Calculations on Sr2PaVS6 (space group P21/c) with r2SCAN yield a band centre from the valence band top (filled shells, S 3p) of -2.48 eV.